Calculated properties

Task: estimate the PBE result for Br5 Cl1 K2 W1 (I4mm) (remark: doubtful: the cell and its end members may not have kept one structure).
Answer: energy of mixing from K2WCl6 and K2WBr6 in the Fm-3m structure 1.758 meV/atom

Task: estimate the r²SCAN result for Br1 Cl5 K2 W1 (I4mm) (remark: doubtful: the cell and its end members may not have kept one structure).
Answer: energy of mixing from K2WCl6 and K2WBr6 in the Fm-3m structure 3.180 meV/atom